Computed values

Formula	Symmetry	System	Method	Remark	Result
α-cristobalite SiO₂(101) surface with a coverage of 4.9 F/nm²	-	etch step (*O)2SiF2 + HF(g) + HF(g) → (*O)SiF3 + *OH + HF(g) (HF breaking the Si-O back bond, with a second HF as the proton's relay; once the site has reacted with 1 HF), 1.63 nm² cell	HSE06-D3(BJ)//r2SCAN+rVV10 with a CCSD(T) cluster correction	not checked against measurements; a better way to the gas may need less	energy required to desorb the volatile reaction product 0.21 eV
Σ3 (7 7 1̄1)/(5̄ 5̄ 13)[11̄0] asymmetric tilt grain boundary in fcc Cu	-	-	PBEsol	the same calculation in r2SCAN missed its lab check; a lower structure may exist	grain boundary energy 0.672 J/m^2
GaAs (F-43m) with Si on 3.12% of the As sites (6.9×10²⁰ cm⁻³)	-	periodic array of neutral dopants, at the undoped r2SCAN lattice, no spin-orbit coupling	HSE06 on r2SCAN geometries	this method missed its lab check	band-filling shift of the absorption edge for as many holes in the rigid bands of the dopant-free host 0.437 eV; optical m* (undoped host, RBA, same hole density p) 0.403 m_e; unscreened free-carrier plasma energy from rigid emptying of the undoped host's valence bands to the same hole concentration 1.53 eV
β-Ga₂O₃(001) slab in vacuum (6 cation layers, bulk space group C2/m)	-	indexed on a 12.2 × 3.0 × 5.8 Å cell, 2×1 cell, with 2 NH3 taken up on each face per 37 Å² cell	one-shot HSE06 on r2SCAN+rVV10 orbitals and geometries	not checked against measurements; sensitive to the arrangement of H; the k-mesh can miss a band edge	EA (bulk band edge, higher-vacuum-level surface) 3.26 eV; electron affinity χ of the lower-E_vac face, referenced to the bulk conduction band minimum 2.82 eV
a-InGaZnO₄	-	O atom (bonded to 2 In, 1 Ga and 1 Zn; 3.93 Å from the defect) at an O vacancy (charge 0; the missing O was bonded to 1 In and 2 Ga; nearest metals Ga at 1.6 Å, Ga at 1.8 Å, In at 2.3 Å, Zn at 2.9 Å and Zn at 3.0 Å)	r²SCAN	such values missed their lab check; a learned potential made the glass	¹⁷O C_Q 4.60 MHz; electric field gradient asymmetry parameter 0.19
neutral I atom interacting with a neutral Hf atom in vacuum	-	lowest electronic state found, positive if the Hf end is positive	scalar-relativistic r2SCAN	-	dipole moment μ at an interatomic distance of 0.4 Å 0.96 D; dipole moment μ at an interatomic distance of 0.45 Å 3.52 D; dipole moment μ at an interatomic distance of 0.5 Å 7.96 D; dipole moment μ at an interatomic distance of 0.6 Å 1.27 D; dipole moment μ at an interatomic distance of 0.7 Å 0.02 D; dipole moment μ at an interatomic distance of 0.8 Å -0.74 D
4H-SiC	P6₃mc, No. 186	Mg_Si defect, 4H polytype, charge 0, spin 1, on the quasi-cubic site of Si, about Cs symmetry	PBEsol on HSE06 geometries	-	spin population summed over all C atoms 1.78 electrons; spin population summed over all Mg atoms 0.08 electrons; spin population summed over all Si atoms 0.14 electrons
the gas-phase dissociation MoCpCl⁺ → MoCl + Cp⁺	-	-	ωB97M-V//ωB97X-D3(BJ)	not checked against measurements	fragmentation energy at 0 K 5.51 eV
Au1 La1	Cmcm, No. 63	r2SCAN structure, axes a < c < b	r2SCAN + Boltzmann transport with a constant mean free path	not checked against measurements	three-axis-averaged transverse orbital Δρ/ρ(0) at Bℓ = 100 T nm (ℓ the mean free path) 1.6 %; three-axis-averaged transverse orbital Δρ/ρ(0) at Bℓ = 1000 T nm (ℓ the mean free path) 43 %; orbital Δρ/ρ (B ∥ I, three-axis average, Bℓ = 100 T nm) 0.70 %; orbital Δρ/ρ (B ∥ I, three-axis average, Bℓ = 1000 T nm) 16 %
slab model of the tetragonal HfO₂ (100) surface (P42/nmc, free-standing, 8 cation layers)	-	indexed on a 3.6 × 3.6 × 5.2 Å cell, with 3 × (O replaced by 2 F) on each face per 37 Å² cell	r2SCAN+rVV10	not checked against measurements; it may have no barrier to the lower form; only metastable	average Bader charge on the cations of cation plane 7, counting from the surface of higher vacuum energy 2.70 e; average Bader charge on the cations of cation plane 8, counting from the surface of higher vacuum energy 2.72 e
zinc-blende GaSb	-	Ti_Ga defect	DD-RSH-CAM	-	minimum Ti–Sb interatomic distance in charge state 0 2.69 Å; off-center displacement of Ti (charge state 0) 0.18 Å; minimum Ti–Sb interatomic distance in charge state -1 2.71 Å; off-center displacement of Ti (charge state -1) 0.07 Å
gas-phase reaction Mo(vinyl)F5 → MoF5 + vinyl	-	-	a collision-limit estimate on ωB97M-V//PBE0-D3(BJ)	not checked against measurements	log10 of the upper-bound first-order rate constant (s⁻¹) in the high-pressure limit at 200 °C 6.1; log10 of the upper-bound first-order rate constant (s⁻¹) in the high-pressure limit at 300 °C 8.5; log10 of the upper-bound first-order rate constant (s⁻¹) in the high-pressure limit at 400 °C 10.2
surface-bound SiBr₃CH₃ on (210)-oriented TiSi (silicon termination, axial lengths b < c < a)	-	-	detailed balance with unit sticking on optB88-vdW//rev-vdW-DF2	the same calculation in rev-vdW-DF2 missed its lab check on binding energies	lg(k_des/s⁻¹) at T = 200 °C 8.1; lg(k_des/s⁻¹) at T = 300 °C 9.5; lg(k_des/s⁻¹) at T = 400 °C 10.5
reaction MoH2Cp2(g) + 10 O2(g) → Mo(s) + 10 CO2(g) + 6 H2(g)	-	-	r2SCAN+rVV10//rev-vdW-DF2	this method missed its lab check, putting depositions too far uphill	ΔE_elec of reaction -39.61 eV; ΔG at 200 °C with each gas at 1 bar -42.85 eV; ΔG at 300 °C with each gas at 1 bar -43.41 eV; ΔG at 400 °C with each gas at 1 bar -43.98 eV
amorphous Si₃N₄ surface with 4.3 F atoms and 4.3 NH groups per nm²	-	reaction Ru(tmm)(CO)3 → RuC7H6O3* (in which the surface's Si-N bond parts; Ru(tmm)(CO)3 = tricarbonyl(trimethylenemethane)ruthenium), 1.16 nm² cell	rev-vdW-DF2//r2SCAN+rVV10	r2SCAN+rVV10 missed its lab check on barriers; its edge-sharing tetrahedra may be unusually reactive; one patch of a glass that a learned potential made; the slab has a lower form	activation barrier relative to the adsorbed state 1.90 eV; apparent barrier (transition state vs. separated reactants) 1.30 eV
Nb-doped ZnO (P63mc, 2.08% of Zn sites substituted, 8.8×10²⁰ cm⁻³)	-	periodic array of neutral dopants, at the undoped r2SCAN lattice, site symmetry m, no spin-orbit coupling	r²SCAN	the same calculation in HSE06 missed its lab check; another form is close in energy, and other methods may prefer it	band-filling shift of the absorption edge for as many electrons in the rigid bands of the dopant-free host 1.648 eV; electron optical mass (pristine host, rigid-band model, same carrier concentration) 0.523 m_e; unscreened plasma energy of the undoped host in the rigid-band approximation at the same electron concentration 2.16 eV